tetragonal GdLu₂AlC (P4/mmm)
functional: r²SCAN
mean atomic volume: 22.1 Å³ per atom

orthorhombic K₂PtTe₂ (Immm)
functional: r²SCAN+rVV10
modulus of elasticity in shear: 13 GPa
Young's modulus (Y): 34 GPa